Computed values

1. Cs5AgCl4 in I4/mmm, no. 139, uniaxial [001] strain of -0.8%: DFT (r2SCAN) (remark: without LO-TO splitting) highest-frequency Γ mode without LO–TO splitting 139 1/cm
2. MgRh2NiC in P4/mmm, no. 123: hybrid DFT (HSE06) (remark: without LO-TO splitting) highest-frequency Γ mode without LO–TO splitting 482 1/cm
3. Ti2PdPtZn2In2 in P-4m2, no. 115: hybrid DFT (HSE06) (remark: without LO-TO splitting) highest-frequency Γ mode without LO–TO splitting 242 1/cm
4. LaIn4AgS8 in R3m: PET-OMat-S (machine-learned potential) (remark: without LO-TO splitting) highest-frequency Γ mode without LO–TO splitting 321 1/cm
5. CuPt4 in I4/m, no. 87, -0.8% (001) biaxial strain: DFT (r2SCAN) (remark: without LO-TO splitting) highest-frequency Γ mode without LO–TO splitting 185 1/cm
6. CuPdP in F-43m: HSE12s (remark: without LO-TO splitting) highest-frequency Γ mode without LO–TO splitting 270 1/cm
7. Al2CO (aluminum monoxycarbide) in P-4m2, no. 115: DFT-PBEsol (remark: without LO-TO splitting) highest-frequency Γ mode without LO–TO splitting 797 1/cm
8. Al7P4Sb3 in R3m, no. 160: DFT-PBEsol (remark: without LO-TO splitting) highest-frequency Γ mode without LO–TO splitting 446 1/cm
9. Ta2Se in P4/nmm, no. 129, uniaxial [100] strain of +0.8%: HSE06+D3(BJ) (remark: without LO-TO splitting) highest-frequency Γ mode without LO–TO splitting 233 1/cm
10. IrN2 in P21/c, +0.75% uniaxial strain along [100]: hybrid DFT (HSE06) (remark: without LO-TO splitting) highest-frequency Γ mode without LO–TO splitting 963 1/cm
11. L12 Ni3Ge in Pm-3m, no. 221: DFT (LDA) (remark: without LO-TO splitting) highest-frequency Γ mode without LO–TO splitting 305 1/cm
12. Mo2IrNi in Pmm2, no. 25: hybrid DFT (HSE06) (remark: without LO-TO splitting) highest-frequency Γ mode without LO–TO splitting 233 1/cm
13. MnTiF6 (manganese hexafluorotitanate) in Fm-3m, no. 225: DFT-PBEsol (remark: without LO-TO splitting) highest-frequency Γ mode without LO–TO splitting 616 1/cm
14. CsKLi2ZrSe4 in P2, no. 3: DFT (r2SCAN) (remark: without LO-TO splitting) highest-frequency Γ mode without LO–TO splitting 406 1/cm
15. MgZn3O4 in P-4m2, on the lattice of CdZn3O4: BLYP (remark: without LO-TO splitting) highest-frequency Γ mode without LO–TO splitting 515 1/cm
16. L10 AuCu in P4/mmm, -1% uniaxial strain along [100]: EAM (force field) (remark: without LO-TO splitting) highest-frequency Γ mode without LO–TO splitting 214 1/cm